{"formula": "the reaction SiBr2Cl* → SiBrCl* + Br* on Si-terminated C54-TiSi2(111)", "xc": "RPBE//rev-vdW-DF2", "remark": "not checked against measurements", "ΔE_r (each adsorbed species calculated separately) [eV]": -0.06}
{"formula": "non-crystalline In–Ga–Zn oxide with [In]:[Ga]:[Zn] = 5:1:6", "case": "O atom (bonded to 3 In and 1 Zn; 2.70 Å from the defect) at an O vacancy holding one H (charge -1; as H on metal; the missing O was bonded to 2 In and 2 Zn; nearest metals Zn at 1.9 Å, In at 2.1 Å, In at 2.1 Å, Zn at 2.5 Å and In at 3.2 Å)", "xc": "LAK on r²SCAN geometries", "remark": "such values missed their lab check; a learned potential made the glass; it may ionize in a larger cell; metals trap two of the electrons, and in HSE06 such forms are almost never as stable as charge +1", "¹⁷O QCC (C_Q) [MHz]": -1.76}
{"formula": "gas-phase reaction GeMe3(NHEt) → GeMe3 + NHEt", "xc": "a collision-limit estimate on r²SCAN-D4//PBE0-D3(BJ)", "remark": "not checked against measurements", "upper limit of log10 k∞ (k∞ in s⁻¹) at 200 °C": -15.6, "upper limit of log10 k∞ (k∞ in s⁻¹) at 300 °C": -9.5, "upper limit of log10 k∞ (k∞ in s⁻¹) at 400 °C": -5.2}
{"formula": "thermal ALD of RuSi on Ru/Si-terminated CsCl-type RuSi(110) from Ru(C6H6)(chd), then SiH3N(CH3)2", "case": "doses: 10 Pa for 2 s then 100 Pa for 10 s, with 5 s purges, chd: 1,3-cyclohexadiene", "xc": "a mean-field microkinetic model on RPBE//rev-vdW-DF2 (worse than guessing on published processes)", "remark": "this model missed its lab check; growth from the precursor alone may be false; the model has no sink for the precursor's carbon, so any that stays limits growth; no growth of RuSi, with solid C favoured; that may be false, as this functional puts deposition too far uphill; not yet steady", "net number of Ru atoms deposited per unit area per cycle at 200 °C [atoms/nm²]": 0.00, "net number of Si atoms deposited per unit area per cycle at 200 °C [atoms/nm²]": 0.00}
{"formula": "4H-SiC", "sg": "P63mc", "case": "Pt on Si's site, 4H polytype, hexagonal (h) Si site, charge +2, no free-carrier scattering, 1e20 defects/cm³, 300 K, relaxation-time approximation", "xc": "HSE06 (partly with r²SCAN force constants) + T-matrix and Boltzmann transport", "remark": "the same calculation in r2SCAN missed its lab check on dopants that give free carriers; the defect's scattering is probably a little low; from a small supercell, whose images affect the defect strongly", "vibrational frequency below which modes carry 50% of the phonon heat flux [THz]": 6.1, "phonon mean free path ℓ at which the normalised accumulated κ is 50% [nm]": 98}
{"formula": "a shorted capacitor of polar (Pca21) Hf0.5Zr0.5O2 (001) between Ag(111) electrodes", "case": "8 cation planes thick, ordered alloy, fcc Ag strained to fit the film, abrupt single-domain model, polarization counted from cubic fluorite", "xc": "TASK on r²SCAN+rVV10 geometries", "remark": "the same calculation in r2SCAN+rVV10 missed its lab check; includes any change in the interface's bonding", "n-type Schottky barrier for P away from the electrode relative to P toward it [eV]": -0.27}
{"formula": "AlMe3 adsorbed on bare bixbyite Y2O3(111)", "case": "adsorbed as the whole molecule, 0.52 per square nanometre", "xc": "RPBE-D3//r²SCAN+rVV10", "remark": "not checked against measurements; counts from the monomer, though the vapour can be largely dimers", "adsorbate binding energy E_b (more negative = stronger binding) [eV]": -2.46}
{"formula": "amorphous phase of InGaZnO4 (3 K/ps quench)", "case": "18 O atoms (those within 4 Å of the defect) at an O vacancy holding two H (charge 0; as two H on metals; the missing O was bonded to 2 In and 1 Zn; nearest metals In at 2.0 Å, In at 2.1 Å, Zn at 2.2 Å, Ga at 2.9 Å and Zn at 3.3 Å)", "xc": "DFT (r2SCAN)", "remark": "not checked against measurements; a learned potential made the glass", "average initial-state O 1s BE shift vs. the same atoms in the defect-free cell [eV]": -0.02}
{"formula": "hexagonal NiMg2", "case": "r2SCAN-relaxed structure", "xc": "hybrid DFT (HSE06)", "average Fermi velocity [×10⁵ m/s]": 6.95}
{"formula": "Cu(CH3N(CH3)CH2C(CH3)O)(dmap) adsorbed on Al-terminated θ-CuAl2(001)", "case": "dmap: 1-dimethylamino-2-propoxide", "xc": "rev-vdW-DF2", "remark": "a bond is so stretched that an adsorbate may be little more than its pieces; some starts fell apart, so it may be short-lived", "r_max(C–O), adsorbate-internal bonds [Å]": 1.50, "r_max(C–N), adsorbate-internal bonds [Å]": 1.51, "Cu–N bond length in the adsorbate [Å]": 2.12}
{"formula": "a-InGaO (In:Ga = 1:2)", "case": "Ga atom (bonded to 4 O; 3.02 Å from the defect) at an O vacancy holding one H (charge -1; as H on metal; the missing O was bonded to 2 In and 1 Ga; nearest metals Ga at 1.5 Å, In at 2.0 Å, In at 2.4 Å, Ga at 3.0 Å and Ga at 3.4 Å)", "xc": "HSE06 on r²SCAN geometries", "remark": "such values missed their lab check; a learned potential made the glass; metals trap two of the electrons, and in HSE06 such forms are almost never as stable as charge +1", "quadrupole interaction constant C_Q of the ⁷¹Ga nucleus [MHz]": -14.9}
{"formula": "rubidium–gold neutral-atom pair in isolation", "case": "zero of energy at infinitely separated atoms, lowest electronic state obtained", "xc": "scalar-relativistic PBE0", "remark": "not checked against measurements", "interatomic potential at 0.8 Å [eV]": 646.2, "interatomic potential at 0.9 Å [eV]": 395.9, "interatomic potential at 1 Å [eV]": 245.7, "interatomic potential at 1.1 Å [eV]": 155.2, "interatomic potential at 1.2 Å [eV]": 99.66, "interatomic potential at 1.3 Å [eV]": 64.64}